{"compound": "the gas-phase dissociative ionization e⁻ + Ti(vinyl)Cl3 → TiCl3 + C2H3⁺ + 2 e⁻", "method": "B2GP-PLYP-D3(BJ)//ωB97X-D3(BJ)", "remark": "not checked against measurements", "thermochemical threshold energy at 0 K [eV]": 11.31}
{"compound": "flake-C13 adsorbed on Ru(10-15)", "system": "flake-C13: three fused rings of six bare carbon atoms, around one that they share", "method": "RPBE//rev-vdW-DF2", "remark": "the same calculation in rev-vdW-DF2 missed its lab check", "formation energy (against CH4(g) and H2(g)) [eV]": 22.81}
{"compound": "amorphous SiO₂ capped with amorphous Hf₀.₅Zr₀.₅O₂", "system": "O atom (bonded to 2 Si at 1.70 to 1.71 Å and 1 Zr at 2.36 Å; 1.4 Å into the amorphous SiO2 from the interface) in a stack", "method": "HSE06", "remark": "one small model of the interface", "intrinsic-atomic-orbital (IAO) charge of O (ground state) [e]": -0.89}
{"compound": "silicon (100)-(2×1) with a single chlorine on each dimer atom", "system": "etch step (*Ge)(*Si)SiCl2 + HCl(g) → (*Si)SiCl3 + *GeH (HCl breaking the Si-Ge back bond; once the site has reacted with 1 Cl2; Ge in place of one of the site's Si neighbours), 1.18 nm² slab cell", "method": "RPBE//r²SCAN+rVV10", "remark": "not checked against measurements; includes the strain of a crowded layer", "adsorption energy before reaction (negative if bound) [eV]": 0.20, "reaction energy (from the separated reactants to the product) [eV]": -0.04}
{"compound": "pristine molybdenum (110) substrate", "system": "C atom (bonded to H and 2 C, and to Mo of the surface) of intact adsorbed CoCp2, areal coverage of 0.89 per square nanometer", "method": "r²SCAN on r²SCAN+rVV10 geometries", "remark": "partly dissociated, with a bond stretched by over 18%", "Bader charge of C (ground state) [e]": -0.24, "Bader charge of C (with the core hole, counting its charge) [e]": -1.22, "adsorbate's gain of Bader electrons with the core hole (which overstates the charge transfer)": 0.86}
{"compound": "cluster of 4 ruthenium atoms on an octahedrally coordinated (1T) HfS₂ monolayer", "system": "most stable three-dimensional or standing geometry", "method": "r²SCAN+rVV10", "shortest Ru-Ru distance within the cluster [Å]": 2.37, "shortest distance to a surface S atom [Å]": 2.18, "net Bader charge on the cluster [e]": 0.38, "net Hirshfeld spin moment on the cluster [μB]": 3.7, "adhesion energy against the free cluster frozen in this shape (positive if bound) [eV]": 7.21}
{"compound": "gas-phase dissociation Rh(allyl)⁻ → Rh + allyl⁻", "method": "ωB97M-V//ωB97X-D3(BJ)", "remark": "not checked against measurements; a ground state's spin is unsure; an atom's spin-orbit lowering may be too small; more diffuse functions might bind the anion more", "dissociation energy at 0 K [eV]": 2.67}
{"compound": "Al(iPr-amd)Cl2 adsorbed on Al/Ni-terminated NiAl(110)", "system": "iPr-amd: N,N'-diisopropylacetamidinate", "method": "rev-vdW-DF2", "zero-point energy change on adsorption [eV]": 0.03, "net Bader charge on the adsorbate [e]": -0.37, "work function change on adsorption (one adsorbate per 1.64 nm²) [eV]": -0.72, "highest harmonic wavenumber of the adsorbate [cm-1]": 3110}
{"compound": "diffusive transport of carbon along the Σ3[11̄0](111) symmetric tilt GB in niobium (bcc)", "method": "RPBE", "remark": "the same calculation in r2SCAN missed its lab check; a lower structure of the clean boundary exists", "segregation energy from its most stable site in bulk Nb (negative if bound) [eV]": -0.49}
{"compound": "amorphous SiO2 with 4.1 Si-CH3 per nm²", "system": "surface Si atom (bonded to 3 O, and to F of the adsorbate; 1.2 Å below the adsorbate-free surface's top heavy atom) beside reacted hexafluorobutadiene (split into C5H3F5 (with CH3 from the slab, with no bond to the surface) and F (on Si)), coverage 0.69 per nm²", "method": "PBEsol ΔSCF on r²SCAN+rVV10 geometries", "remark": "its lab check passed, but had no case like this; one small patch, and a learned potential made the glass; other products may be lower", "core-level Si 2p3/2 binding energy (from the vacuum level of the adsorbate-free surface, calibrated to one measured line) [eV]": 108.44, "core-level Si 2p3/2 binding-energy shift (relative to the substrate's own line) [eV]": 0.61}
{"compound": "surface-fluorinated monoclinic ZrO₂(1̄11) (F coverage: 18.0 atoms/nm²)", "system": "reaction Zr* + 4 F* + 4 Hacac(g) → Zr vacancy + Zr(acac)4(g) + 4 HF(g) at a top Zr atom (originally bonded to already come out onto the surface, 6.4 Å from its site, and has 6 F), surface: rebuilt, cell area: 1.33 nm²", "method": "r²SCAN+rVV10", "remark": "this method missed its lab check on which materials etch; the surface has many rebuilt forms, and lower ones may exist; the surface is metastable, as it has a lower form", "overall reaction energy per atom removed [eV]": 2.60}
{"compound": "gas-phase reaction Al(iPr-amd)(C2H5)2 → Al(C2H5)2 + iPr-amd", "system": "iPr-amd: N,N'-diisopropylacetamidinate", "method": "ωB97M(2)//PBE0-D3(BJ)", "remark": "not checked against measurements", "reaction enthalpy at 298 K [kJ/mol]": 519.2}